Simulation summary

Compound & Symmetry & Case & Method & Remark & Se 3d binding energy shift relative to defect-free bulk in the initial-state approximation (single atom 1.7 Å from the defect centre) [eV] & Initial-state chemical shift of the Se 3d binding energy with respect to the defect-free host, averaged over 2 atoms located 3.0 Å from the center of the defect [eV] & Initial-state chemical shift of the Se 3d binding energy with respect to the defect-free host, averaged over 2 atoms located 3.2 Å from the center of the defect [eV] & Initial-state chemical shift of the Zn 2p binding energy with respect to the defect-free host, averaged over 2 atoms located 3.4 Å from the center of the defect [eV] & Se 3d binding energy shift relative to defect-free bulk in the initial-state approximation (single atom 3.5 Å from the defect centre) [eV] & Se 3d binding energy shift relative to defect-free bulk in the initial-state approximation (single atom 4.2 Å from the defect centre) [eV] \\
\hline
zinc-blende ZnSe & F-43m & Li on Zn's site next to a vacancy of Zn, charge -1 & DFT (r2SCAN) & such values missed their lab check, which had only other elements & 0.37 & -1.11 & -0.89 & -0.68 & 0.42 & -0.68 \\